## a-InGaZnO4 (cooling rate 270 K/ps), Zn atom (bonded to 4 O; 2.85 Å from the defect) at an O vacancy holding one H (charge +1; as H on metal; the missing O was bonded to 2 In and 1 Ga; nearest metals Ga at 1.9 Å, In at 2.3 Å, In at 2.6 Å, Zn at 2.8 Å and In at 3.1 Å)
HSE06 on r2SCAN geometries results
remark: such values missed their lab check; a learned potential made the glass
nuclear quadrupole coupling constant C_Q of ⁶⁷Zn: 24.4 MHz

## a-InGaZnO (In:Ga:Zn = 5:1:6), Zn atom (bonded to 3 O and 1 H; to 4 O without the defect; 1.72 Å from the defect) at an O vacancy holding one H (charge +1; as H on metal; the missing O was bonded to 1 In, 1 Ga and 1 Zn; nearest metals Zn at 1.8 Å, Ga at 2.0 Å, In at 2.7 Å, Zn at 3.3 Å and Zn at 3.4 Å)
HSE06 on r2SCAN geometries results
remark: such values missed their lab check; a learned potential made the glass
nuclear quadrupole coupling constant C_Q of ⁶⁷Zn: -26.7 MHz

## indium zinc oxide (amorphous, 1 In per 2 Zn), Zn atom (neighbours O at 1.89, 1.93 and 1.97 Å; nearest metal Zn at 2.81 Å; 2.72 Å from the defect) at an O vacancy (charge +2; the missing O was bonded to 1 In and 3 Zn; nearest metals Zn at 2.0 Å, Zn at 2.2 Å, In at 2.4 Å, Zn at 2.7 Å and Zn at 3.3 Å)
HSE06 on r2SCAN geometries results
remark: such values missed their lab check; a learned potential made the glass; includes a lasting rearrangement of the glass
nuclear quadrupole coupling constant C_Q of ⁶⁷Zn: 48.7 MHz
asymmetry ηQ of the quadrupole coupling tensor: 0.56

## indium zinc oxide (amorphous, 1 In per 3 Zn), Zn atom (bonded to 5 O at 1.96 to 2.32 Å), no defects, quench #4
HSE06 on r2SCAN geometries results
remark: such values missed their lab check; a learned potential made the glass
nuclear quadrupole coupling constant C_Q of ⁶⁷Zn: -23.5 MHz

## gallium zinc oxide (amorphous, 1 Ga per 2 Zn), Zn atom (bonded to 4 O; 3.67 Å from the defect) at an O vacancy holding one H (charge +1; as H on metal; the missing O was bonded to 2 Ga and 1 Zn; nearest metals Ga at 1.7 Å, Zn at 2.9 Å, Ga at 3.0 Å, Zn at 3.4 Å and Zn at 3.4 Å)
r2SCAN meta-GGA results
remark: such values missed their lab check; a learned potential made the glass
nuclear quadrupole coupling constant C_Q of ⁶⁷Zn: 17.6 MHz
asymmetry ηQ of the quadrupole coupling tensor: 0.64

## a-InGaZnO (In:Ga:Zn = 1:1:2), Zn atom (bonded to 4 O at 1.89 to 1.99 Å), no defects, quench #5
HSE06 on r2SCAN geometries results
remark: such values missed their lab check; a learned potential made the glass
nuclear quadrupole coupling constant C_Q of ⁶⁷Zn: 18.6 MHz

## a-InGaZnO (In:Ga:Zn = 2:1:1), Zn atom (bonded to 4 O; 3.80 Å from the defect) at interstitial H (charge -1; as H on metal; nearest metals Zn at 1.7 Å, In at 1.9 Å, In at 2.6 Å, Zn at 2.7 Å and In at 3.0 Å)
LAK on r2SCAN geometries results
remark: such values missed their lab check; a learned potential made the glass; usually not the lowest form at this charge
nuclear quadrupole coupling constant C_Q of ⁶⁷Zn: 16.9 MHz

## a-InGaZnO (In:Ga:Zn = 5:1:3), Zn atom (bonded to 4 O; 3.20 Å from the defect) at an O vacancy (charge +2; the missing O was bonded to 3 In and 1 Zn; nearest metals Zn at 2.1 Å, In at 2.5 Å, In at 2.8 Å, In at 2.9 Å and Zn at 3.2 Å)
HSE06 on r2SCAN geometries results
remark: such values missed their lab check; a learned potential made the glass; includes a lasting rearrangement of the glass
nuclear quadrupole coupling constant C_Q of ⁶⁷Zn: -8.1 MHz

## a-InGaZnO (In:Ga:Zn = 1:1:4), Zn atom (bonded to 4 O at 2.00 to 2.07 Å), no defects, quench #1
LAK on r2SCAN geometries results
remark: such values missed their lab check; a learned potential made the glass
nuclear quadrupole coupling constant C_Q of ⁶⁷Zn: 16.6 MHz

## a-InGaZnO (In:Ga:Zn = 1:3:6), Zn atom (bonded to 4 O; 1.94 Å from the defect) at an O vacancy (charge +2; the missing O was bonded to 1 Ga and 3 Zn; nearest metals Zn at 1.9 Å, Zn at 2.4 Å, Ga at 2.8 Å, Zn at 3.0 Å and Zn at 3.1 Å)
HSE06 on r2SCAN geometries results
remark: such values missed their lab check; a learned potential made the glass
nuclear quadrupole coupling constant C_Q of ⁶⁷Zn: 32.4 MHz

## indium zinc oxide (amorphous, 1 In per 1 Zn), Zn atom (bonded to 4 O; 3.69 Å from the defect) at an O vacancy (charge 0; the missing O was bonded to 2 In and 3 Zn; nearest metals Zn at 1.7 Å, In at 2.0 Å, Zn at 2.2 Å, Zn at 2.6 Å and In at 2.6 Å)
HSE06 on r2SCAN geometries results
remark: such values missed their lab check; a learned potential made the glass
nuclear quadrupole coupling constant C_Q of ⁶⁷Zn: 25.0 MHz

## indium zinc oxide (amorphous, 1 In per 5 Zn), Zn atom (bonded to 4 O; 2.54 Å from the defect) at interstitial H (charge -1; as a hydroxyl; nearest metals Zn at 2.3 Å, Zn at 2.4 Å, Zn at 2.4 Å, Zn at 2.5 Å and In at 2.8 Å)
LAK on r2SCAN geometries results
remark: such values missed their lab check; a learned potential made the glass; it may ionize in a larger cell; metals trap two of the electrons, and in HSE06 such forms are almost never as stable as charge +1; the sign means little, as η is near 1
nuclear quadrupole coupling constant C_Q of ⁶⁷Zn: -18.0 MHz